Simulation summary

Formula  Space group  System  Theory  LDA energy relative to the mixture of competing phases [meV atom⁻¹]
WNiP  P-62m  compare: mixture  LDA against the same mixture  -11
RhPdAs  Pnma  compare: mixture  LDA against the same mixture  -38
tetragonal ordered Rb0.2Li0.8F  I41/amd  compare: mixture  LDA against the same mixture  47
hexagonal SnP  P63/mmc  compare: mixture  LDA against the same mixture  147
Ba2LuTaO6  Fm-3m  compare: mixture  LDA against the same mixture  -108
rhombohedral Y3Ag3Sn2Se8  R-3m  compare: mixture  LDA against the same mixture  69
BaBe(OH)4  I4cm  compare: mixture  LDA against the same mixture  34
Ba2SrV2O8  R-3m  compare: mixture  LDA against the same mixture  18
rhombohedral Cs3Zr2Cl9  R-3c  compare: mixture  LDA against the same mixture  7
rhombohedral CuF3  R-3c  compare: mixture  LDA against the same mixture  -119
orthorhombic TaReGe  Ima2  compare: mixture  LDA against the same mixture  40
orthorhombic Na4SrSI4  Pmmn  compare: mixture  LDA against the same mixture  34
rhombohedral PmSmN2  R-3m  compare: mixture  LDA against the same mixture  1
orthorhombic MoPt2  Immm  compare: mixture  LDA against the same mixture  -76
LiTl2LuF6  Fm-3m  compare: mixture  LDA against the same mixture  41
rhombohedral LaGaO3  R-3c  compare: mixture  LDA against the same mixture  -36
trigonal BaGdThAs3  P3m1  compare: mixture  LDA against the same mixture  41
KBaNbO4  C2/m  compare: mixture  LDA against the same mixture  61
spinel CaFe2O4  -  compare: mixture  LDA against the same mixture  95
cubic CdZrF6  Fm-3m  compare: mixture  LDA against the same mixture  78
orthorhombic Sr2ThO4  Pbam  compare: mixture  LDA against the same mixture  48
tetragonal NaIn2PS2  I-4m2  compare: mixture  LDA against the same mixture  68
Bi3NF6  Pbcm  compare: mixture  LDA against the same mixture  90
orthorhombic Ca3HgTl  Pmc21  compare: mixture  LDA against the same mixture  33
Ru2As  Pnma  compare: mixture  LDA against the same mixture  133
WB3P5  P63mc  compare: mixture  LDA against the same mixture  40
orthorhombic Ir2Si  Pnma  compare: mixture  LDA against the same mixture  37
CsAc2CuSe4  Cmcm  compare: mixture  LDA against the same mixture  20
monoclinic Na3AsF6  C2/m  compare: mixture  LDA against the same mixture  43
Ta2CN2  P-3m1  compare: mixture  LDA against the same mixture  442
Heusler ScNi2Ga  -  compare: mixture  LDA against the same mixture  14
I-Cu2WS4  I-42m  compare: mixture  LDA against the same mixture  101